When the reaction Ir(Cp)* → Ir* + (Cp)* on Ir(211) is calculated with harmonic transition-state theory on r2SCAN+rVV10//rev-vdW-DF2 (remark: the same calculation in rev-vdW-DF2 missed its lab check on barriers; no saddle, and the path may rise further), the log₁₀ of the forward rate constant k_f (s⁻¹) at 200 °C is 6.4, the log₁₀ of the forward rate constant k_f (s⁻¹) at 300 °C is 7.6, the log₁₀ of the forward rate constant k_f (s⁻¹) at 400 °C is 8.4 and the log10(k_rev/s⁻¹) at 300 °C, per site at unit coverages is 7.4.
We ran DFT (r2SCAN) on O vacancy with 2 added F atoms near the amorphous Al2O3/amorphous InGaZnO4 interface (0.4 Å into the amorphous Al2O3 from interface 2) (remark: one site in one model; includes a wider rearrangement of the stack; an unsure charge correction; a lower structure may be missing; not checked against measurements) and found that its binding energy of 2 F relative to free atoms (positive = bound), with the Fermi level at the valence band maximum of amorphous InGaZnO4 is 6.53 eV, its binding energy of 2 F relative to free atoms (positive = bound), with the Fermi level at midgap of amorphous InGaZnO4 is 8.04 eV and its binding energy against dissociation into 2 free F atoms (positive = bound), at E_F = E_C of amorphous InGaZnO4 is 9.55 eV.
When an extra Ru atom in amorphous SiOCN with 11% H (charge 0, mean over cells' lowest sites) is calculated with DD-PBE0 on r2SCAN geometries (remark: not checked against measurements; the glass is a bond-switching model), the E_sol vs. isolated Ru atom is -2.31 eV.
We ran transition-state theory on ωB97M-V//r2SCAN+rVV10 on the reaction (O)2Zr(C5H5)(NMe2)* + H2O → (O)2Zr(C5H5)(OH)* + HNMe2 (co-reactant's ligand exchange; following O-H* + ZrCp(NMe2)3 → O-Zr(C5H5)(NMe2)2* + HNMe2 and then O-H* + O-Zr(C5H5)(NMe2)2* → (O)2Zr(C5H5)(NMe2)* + HNMe2; the grafted Zr is bonded to three O of the surface) on hydroxylated ZrO2 (monoclinic) (-111), 4.5 bridging OH/nm^2 (1.33 nm² cell) (remark: r2SCAN+rVV10 missed its lab check on barriers) and found that its log₁₀ of the rate of crossing the barrier from the gas, per free site, in s⁻¹, at p = 1 Torr and T = 300 °C is 4.6, its log₁₀ of the rate of crossing the barrier from the gas, per free site, in s⁻¹, at p = 1 Torr and T = 400 °C is 4.3, its common logarithm of the rate constant in s⁻¹ for the adsorbed reactant to cross the barrier at 100 °C is 2.5, its common logarithm of the rate constant in s⁻¹ for the adsorbed reactant to cross the barrier at 200 °C is 4.8, its common logarithm of the rate constant in s⁻¹ for the adsorbed reactant to cross the barrier at 300 °C is 6.3 and its common logarithm of the rate constant in s⁻¹ for the adsorbed reactant to cross the barrier at 400 °C is 7.4.
We ran optB88-vdW//rev-vdW-DF2 on the reaction SiN(C(CH3)(NCH(CH3)2))(CH(CH3)2)* → iPr-amd* + Si* on Ni/Si-terminated NiSi(111) (iPr-amd: N,N'-diisopropylacetamidinate) (remark: not checked against measurements) and found that its reaction energy E_rxn, non-interacting separate adsorbates is -0.29 eV.
We ran r2SCAN+rVV10 on HfI4 adsorbed on Ru(0001), with a quarter layer of O in hcp hollows (2×2) (coverage 0.99 per nm², intact) (remark: not checked against measurements; partly dissociated, with a bond stretched by over 18%; a bond of the surface opens) and found that its E_ads (negative for stable adsorption) is -4.64 eV.
We ran HSE06//r2SCAN+rVV10 on the reaction OH(surface) + HCl(g) → Cl(surface) + H2O(g) on 4H-SiC(0001), with one OH on each top Si atom, after replacing 3.1 OH per nm² by Cl (0.98 nm² cell) (remark: r2SCAN+rVV10 missed its lab check on metals; on the hexagonally stacked one of this polytype's two terraces; the starting surface has a lower form) and found that its coverage-averaged reaction energy, 0 → this coverage is 0.46 eV and its mean energy change of the reaction on going from 1.0 nm⁻² to this coverage is 0.47 eV.
We ran rev-vdW-DF2 with HSE06 band edges on a N substitutional on O (N_O) in alpha-SnO (with the pure elements as reservoirs) (remark: an unsure finite-size correction; not checked against measurements) and found that its formation energy (E_F = E_g/2) is 3.28 eV and its ground-state defect charge for E_F − E_V = E_g/2 is -1 e.
We ran PBEsol ΔSCF on r2SCAN geometries on a pair made of an As substitutional on Si and a F substitutional on O (As_Si–F_O) in α-quartz SiO2 (P3221) (charge 0, atom: As with 3 O at 1.75 to 1.79 Å, part of the defect) (remark: such values missed their lab check) and found that its As 3d core-level binding energy shift relative to substitutional As on the Si site in charge state +1 is -3.15 eV.
When one H2O molecule in hydrogenated amorphous silicon nitride (SiN:H) with 20% H (modelled as Si44N62H26) is calculated with transition-state theory on rev-vdW-DF2 on r2SCAN+rVV10 geometries (remark: not checked against measurements; the glass is a bond-switching model; may hold only below about 10^1 Pa; for the intact gas, which may also react with the glass; may be too low, as a cell with no path isn't counted; uncertain by an order of magnitude or more; a real film may be far more permeable; in some cells the gas reacts beyond the saddle), the log₁₀[P/(mol m⁻¹ s⁻¹ Pa⁻¹)] for the dilute gas at 25 °C, 4-cell median is -40.2.
We ran ωB97M-V/SMD//B3LYP-D4 on the fourth transition state in the aqueous cleavage of the Si-N bond of Si(NH2)2F-NHSiH3 (a cluster model of silicon nitride) by NH2OH (by its O) (3 further explicit waters, etchant at 1 mol/L, associative path; at this point: H transfer) and found that its Si–N(leaving group) Wiberg bond index is 0.78, its IAO partial charge of the central Si is 1.82 e and its partial charge on the leaving nitrogen from intrinsic atomic orbital analysis is -1.19 e.
We ran r2SCAN with semicore states on an In atom (bonded to 6 O at 2.06 to 2.28 Å) in amorphous 3:1:2 indium-gallium-zinc oxide (defect-free, quenched sample 2) (remark: such values missed their lab check, which had only other elements; a learned potential made the glass) and found that its ¹¹⁵In NQCC (C_Q) is 187 MHz.